First-principles data

Compound; Symmetry; Method; Formation energy per atom [eV per atom]
Ta4CoTe4; P4/m; r2SCAN+rVV10; -0.39
CoTeO4; Pnc2; r2SCAN+rVV10; -1.17
ordered Sr0.5Ca0.5TcO3; Pmc21; r²SCAN; -2.42
ordered PdI2.5Br0.5; P-1; r2SCAN+rVV10; -0.22
LaMgZn; P-62m; GGA-PBE; -0.27
HgCoF5; P-1; r2SCAN+rVV10; -1.93
In2PtI8; C2/m; r2SCAN+rVV10; -0.44
vanadium(III) oxyfluoride (VOF); P41212; r²SCAN; -2.94
ordered MnTe0.75S0.25; Cmcm; r2SCAN+rVV10; -0.64
CdMgScY; F-43m; r²SCAN; -0.21
Fe2CeP2; I4/mmm; GGA-PBE; -1.01
Cs3As5O9; P31m; r2SCAN+rVV10; -1.57